First-principles data

single gas-phase pair of neutral Zn and Ag atoms, lowest-lying state found, measured from the free-atom dissociation limit by scalar-relativistic Hartree-Fock (remark: not checked against measurements) -> pair interaction energy at an interatomic distance of 2.2 Å 0.772 eV, pair interaction energy at an interatomic distance of 2.4 Å 0.263 eV
single gas-phase pair of neutral Ru and Pt atoms, lowest-lying state found, measured from the free-atom dissociation limit by scalar-relativistic ωB97M-V (remark: not checked against measurements) -> pair interaction energy at an interatomic distance of 0.9 Å 413.9 eV, pair interaction energy at an interatomic distance of 1 Å 248.8 eV
single gas-phase pair of neutral Na and Cd atoms, lowest-lying state found, measured from the free-atom dissociation limit by scalar-relativistic PBE0 (remark: not checked against measurements) -> pair interaction energy at an interatomic distance of 3 Å -0.078 eV
single gas-phase pair of neutral Ge and Sr atoms, lowest-lying state found, measured from the free-atom dissociation limit by scalar-relativistic LDA (remark: not checked against measurements) -> pair interaction energy at an interatomic distance of 0.7 Å 597.4 eV, pair interaction energy at an interatomic distance of 0.8 Å 354.7 eV, pair interaction energy at an interatomic distance of 0.9 Å 223.1 eV, pair interaction energy at an interatomic distance of 1 Å 145.5 eV, pair interaction energy at an interatomic distance of 1.1 Å 96.45 eV, pair interaction energy at an interatomic distance of 1.2 Å 64.17 eV
an isolated pair of neutral Co and Te atoms, lowest electronic state found, relative to the separate atoms by scalar-relativistic Hartree-Fock (remark: not checked against measurements) -> pair interaction energy at an interatomic distance of 0.7 Å 663.8 eV, pair interaction energy at an interatomic distance of 0.8 Å 410.5 eV, pair interaction energy at an interatomic distance of 0.9 Å 261.8 eV, pair interaction energy at an interatomic distance of 1 Å 167.1 eV, pair interaction energy at an interatomic distance of 1.1 Å 106.9 eV, pair interaction energy at an interatomic distance of 1.2 Å 70.08 eV
an isolated pair of neutral Kr and Os atoms, lowest electronic state found, relative to the separate atoms by scalar-relativistic CCSD(T) (remark: not checked against measurements; lacks spin-orbit coupling, which matters here) -> pair interaction energy at an interatomic distance of 3.25 Å 0.103 eV
an isolated pair of neutral Mo and La atoms, lowest electronic state found, relative to the separate atoms by scalar-relativistic MP2 (remark: not checked against measurements; less sure, as one determinant describes the pair poorly) -> pair interaction energy at an interatomic distance of 0.9 Å 407.0 eV, pair interaction energy at an interatomic distance of 2.2 Å -1.974 eV
single gas-phase pair of neutral Al and In atoms, lowest-lying state found, measured from the free-atom dissociation limit by scalar-relativistic MP2 (remark: not checked against measurements) -> pair interaction energy at an interatomic distance of 0.5 Å 1201.0 eV, pair interaction energy at an interatomic distance of 0.6 Å 692.7 eV, pair interaction energy at an interatomic distance of 0.7 Å 429.2 eV, pair interaction energy at an interatomic distance of 0.8 Å 274.2 eV, pair interaction energy at an interatomic distance of 0.9 Å 170.2 eV, pair interaction energy at an interatomic distance of 1 Å 106.5 eV